compound; case; functional; remark; Bader electrons gained by the electrode from the defect
oxygen vacancy in TiN(001)/m-HfO2(010)/TiN(001) stack with 7.5 extra O atoms per nm²; interface #2, 2.1 Å from the electrode's outermost atomic layer, first shell of 2 Hf and 1 Ti, 9.4×10¹³/cm²; HSE06; one site in one model; 1.03